Within TASK on r²SCAN+rVV10 geometries, antimony-doped 2H-MoTe2 (P63/mmc) at a doping level of 2.6×10²⁰ atoms/cm³ (1% Te-site substitution) (layered bulk, neutral dopants in a periodic supercell, undoped r2SCAN+rVV10 lattice parameters, without SOC) (remark: the same calculation in HSE06 missed its lab check) is found to have a Moss–Burstein shift from rigid-band doping of the pure host to the same hole concentration of 0.056 eV, a hole optical mass from rigid-band filling of the pure host to the same carrier concentration of 1.09 m_e and an unscreened free-carrier plasma energy from rigid emptying of the undoped host's valence bands to the same hole concentration of 0.572 eV. MgZnO2 (Pmc21) with Al on 6.25% of the Mg sites (1.3×10²¹ cm⁻³) (ordered alloy, periodic array of neutral dopants, at the undoped r2SCAN lattice, no spin-orbit coupling) was studied in HSE06 on r²SCAN geometries (remark: this method missed its lab check), where its increase in the optical gap ΔEg,opt (undoped host, rigid bands, equal electron density) equals 1.117 eV, its optical effective mass of the undoped host in the rigid-band approximation at the same electron concentration equals 0.488 m_e and its unscreened Drude plasma frequency of the pure host with equivalent rigid-band electron doping equals 1.93 eV. Within r²SCAN, V-substituted ZnO (P63mc, Zn-site dopant fraction 6.25%, dopant concentration 2.6×10²¹ cm⁻³) (periodically repeated neutral dopants, lattice constants fixed at the undoped r2SCAN values, no SOC) (remark: the same calculation in HSE06 missed its lab check) is found to have an increase in the optical gap ΔEg,opt (undoped host, rigid bands, equal electron density) of 1.998 eV, an optical effective mass of the undoped host in the rigid-band approximation at the same electron concentration of 0.584 m_e and an unscreened Drude plasma frequency of the pure host with equivalent rigid-band electron doping of 2.50 eV. ZnSe (F-43m) with Li on 1.56% of the Zn sites (3.4×10²⁰ cm⁻³) (periodic array of neutral dopants, at the undoped r2SCAN lattice, no spin-orbit coupling) was studied in LAK on r²SCAN geometries (remark: the same calculation in HSE06 missed its lab check), where its shift of the absorption edge to higher energy equals 0.189 eV, its hole Drude effective mass equals 0.732 m_e and its ħω_p equals 0.804 eV. Within r²SCAN, P63mc ZnO containing 2.6×10²¹ cm⁻³ of P_Zn substitutional defects (6.25% of Zn sites) (neutral dopants in periodic images, cell of undoped host at r2SCAN, Cs, no SOC) (remark: the same calculation in HSE06 missed its lab check) is found to have an increase in the optical gap ΔEg,opt (undoped host, rigid bands, equal electron density) of 1.998 eV, an optical effective mass of the undoped host in the rigid-band approximation at the same electron concentration of 0.584 m_e and an unscreened Drude plasma frequency of the pure host with equivalent rigid-band electron doping of 2.50 eV. Within TASK on r²SCAN geometries, MgZnO2(Pmc21):Ce_Zn 6.25%, 1.3×10²¹ cm⁻³ (ordered alloy, periodically repeated neutral dopants, lattice constants fixed at the undoped r2SCAN values, no SOC) (remark: the same calculation in HSE06 missed its lab check) is found to have an increase in the optical gap ΔEg,opt (undoped host, rigid bands, equal electron density) of 1.032 eV, an optical effective mass of the undoped host in the rigid-band approximation at the same electron concentration of 0.515 m_e and an unscreened Drude plasma frequency of the pure host with equivalent rigid-band electron doping of 1.88 eV. I-doped ZnTe (F-43m, 6.25% of Te sites substituted, 1.1×10²¹ cm⁻³) (neutral dopant repeated periodically, cell clamped at the dopant-free r2SCAN+rVV10 lattice, SO coupling ignored) was studied in r²SCAN (remark: the same calculation in HSE06 missed its lab check; the sampled k-points may miss some valleys), where its blue shift of the absorption edge of the undoped host at the same electron concentration in jellium equals 0.759 eV, its optical effective mass of the undoped host with the same number of electrons added in a jellium background equals 0.282 m_e and its unscreened plasma energy ħω_p of the undoped host at the same electron density in jellium equals 2.33 eV. Within HSE06 on r²SCAN geometries, Ge (Fd-3m) with Cd on 3.12% of the Ge sites (1.4×10²¹ cm⁻³) (periodic array of neutral dopants, at the undoped r2SCAN lattice, no spin-orbit coupling, conduction band edge taken at L) (remark: this method missed its lab check) is found to have an optical bandgap increase of the undoped host with as many holes in a homogeneous neutralizing background of 1.225 eV, a conductivity effective mass of the undoped host with an equal hole concentration in jellium of 0.357 m_e and an unscreened plasmon energy of the undoped host at matched hole density in a homogeneous neutralizing background of 3.25 eV. CdTe (F-43m) at a substitutional Br doping level of 9.0×10²⁰ cm⁻³ (Te-site dopant fraction x = 6.25%) (neutral dopant repeated periodically, cell clamped at the dopant-free r2SCAN+rVV10 lattice, SO coupling ignored) was studied in r²SCAN (remark: the same calculation in HSE06 missed its lab check; the sampled k-points may miss some valleys), where its blue shift of the absorption edge of the undoped host at the same electron concentration in jellium equals 1.258 eV, its optical effective mass of the undoped host with the same number of electrons added in a jellium background equals 0.367 m_e and its unscreened plasma energy ħω_p of the undoped host at the same electron density in jellium equals 1.84 eV. Within TASK on r²SCAN geometries, Cl-doped ZnSe (F-43m, 6.25% of Se sites substituted, 1.4×10²¹ cm⁻³) (periodically repeated neutral dopants, lattice constants fixed at the undoped r2SCAN values, no SOC) (remark: the same calculation in HSE06 missed its lab check; the sampled k-points may miss some valleys) is found to have a blue shift of the absorption edge of the undoped host at the same electron concentration in jellium of 1.284 eV, an optical effective mass of the undoped host with the same number of electrons added in a jellium background of 0.426 m_e and an unscreened plasma energy ħω_p of the undoped host at the same electron density in jellium of 2.11 eV. heavily Sn-doped InN (P6₃mc) at a doping level of 4.5×10²⁰ cm⁻³ (1.39% of In replaced) (periodically repeated neutral dopants, lattice constants fixed at the undoped r2SCAN values, no SOC) was studied in r²SCAN (remark: the same calculation in HSE06 missed its lab check), where its blue shift of the absorption edge of the undoped host at the same electron concentration in jellium equals 1.351 eV, its optical effective mass of the undoped host with the same number of electrons added in a jellium background equals 0.334 m_e and its unscreened plasma energy ħω_p of the undoped host at the same electron density in jellium equals 1.36 eV. As-doped ZnSe (F-43m, 6.25% of Se sites substituted, 1.4×10²¹ cm⁻³) (periodically repeated neutral dopants, lattice constants fixed at the undoped r2SCAN values, no SOC) was studied in HSE06 on r²SCAN geometries (remark: this method missed its lab check), where its Moss–Burstein shift from rigid-band doping of the pure host to the same hole concentration equals 0.441 eV, its hole optical mass from rigid-band filling of the pure host to the same carrier concentration equals 0.693 m_e and its unscreened free-carrier plasma energy from rigid emptying of the undoped host's valence bands to the same hole concentration equals 1.65 eV. γ-InSe (R3m) with Zn on 3.12% of the In sites (5.3×10²⁰ cm⁻³) (bulk layered crystal, periodic array of neutral dopants, site beside 3 Se and 1 In (in its layer's lower half, along z), at the undoped r2SCAN+rVV10 lattice, site symmetry 3m, no spin-orbit coupling) was studied in LAK on r²SCAN+rVV10 geometries (remark: the same calculation in HSE06 missed its lab check; another form is close in energy, and other methods may prefer it), where its Moss–Burstein shift from rigid-band doping of the pure host to the same hole concentration equals 0.598 eV, its hole optical mass from rigid-band filling of the pure host to the same carrier concentration equals 0.560 m_e and its unscreened free-carrier plasma energy from rigid emptying of the undoped host's valence bands to the same hole concentration equals 1.14 eV. Within r²SCAN, MgZnO2(Pmc21):Ga_Zn 12.5%, 2.6×10²¹ cm⁻³ (ordered alloy, periodically repeated neutral dopants, lattice constants fixed at the undoped r2SCAN values, no SOC) (remark: the same calculation in HSE06 missed its lab check) is found to have an increase in the optical gap ΔEg,opt (undoped host, rigid bands, equal electron density) of 1.588 eV, an optical effective mass of the undoped host in the rigid-band approximation at the same electron concentration of 0.601 m_e and an unscreened Drude plasma frequency of the pure host with equivalent rigid-band electron doping of 2.46 eV. InP (F-43m) at a substitutional Ca doping level of 6.1×10²⁰ cm⁻³ (In-site dopant fraction x = 3.12%) (neutral dopant repeated periodically, cell clamped at the dopant-free r2SCAN+rVV10 lattice, SO coupling ignored) was studied in r²SCAN (remark: the same calculation in HSE06 missed its lab check), where its Moss–Burstein shift from rigid-band doping of the pure host to the same hole concentration equals 0.324 eV, its hole optical mass from rigid-band filling of the pure host to the same carrier concentration equals 0.512 m_e and its unscreened free-carrier plasma energy from rigid emptying of the undoped host's valence bands to the same hole concentration equals 1.28 eV. Br-doped ZnTe (F-43m, 6.25% of Te sites substituted, 1.1×10²¹ cm⁻³) (neutral dopant repeated periodically, cell clamped at the dopant-free r2SCAN+rVV10 lattice, SO coupling ignored) was studied in TASK on r²SCAN geometries (remark: the same calculation in HSE06 missed its lab check; the sampled k-points may miss some valleys), where its blue shift of the absorption edge of the undoped host at the same electron concentration in jellium equals 0.643 eV, its optical effective mass of the undoped host with the same number of electrons added in a jellium background equals 0.301 m_e and its unscreened plasma energy ħω_p of the undoped host at the same electron density in jellium equals 2.26 eV.